Formula	Symmetry	Case	Functional	Remark	Result
BaSnHfZrO₆	Fmm2, orthorhombic	-	DFT (PBEsol)	-	mean atomic volume 14.4 Å³/atom
(11-20)-oriented SrCaO₂ surface	P-6m2, hexagonal	5.1 Å thick	MACE-MPA-0 (machine-learned potential)	-	surface formation energy 1.15 J/m^2
ZrPtSi₂	Pmn2₁, orthorhombic	Zn_Pt center, sublattice concentration 1/8	DFT (PBEsol)	-	ΔE_sub 2.07 eV
VSn₂S₃Se₃	Cm, monoclinic	-	PBE+D3(BJ)	-	ΔEf -0.50 eV atom⁻¹
(100)-oriented Ca₃H₂I₄ surface	I4/mmm, tetragonal	13.4 Å thick	DFT (PBEsol)	-	calculated Eg (direct) 2.356 eV
(100)-oriented GaAl₅ surface	C2/m, monoclinic	6.0 Å thick	DFT (PBEsol)	-	workfunction 4.46 eV
BiGaS₃	-	two-dimensional (2D) nanosheet	r2SCAN meta-GGA	-	electron affinity 4.67 eV
(110)-oriented TiRuNiAl surface	P4mm, tetragonal	4.3 Å thick	DFT-LDA	-	near-Fermi-level density of states (DOS, window half-width ≈ 0.2 eV) 0.755 states/eV per atom
Na3AuO	Pm-3m	-	DFT (PBEsol)	-	mean atomic volume 18.8 Å³/atom
SrFe₂As₂	I4/mmm, tetragonal	-	DFT (PBE)	doubtful	near-Fermi-level density of states (DOS, window half-width ≈ 0.4 eV) 0.747 states/eV per atom
Sn4TeS3Se4	P3m1	-	HSE06@PBE	-	calculated band gap Eg 1.17 eV
Nb2As3P	-	(010) film, about 8 Å thick (on the ordered crystal's own axes), with Sb for the outermost As	DFT (PBEsol)	-	mean nearest-neighbor separation 2.552 Å; separation of the outermost nuclei along the surface normal 8.010 Å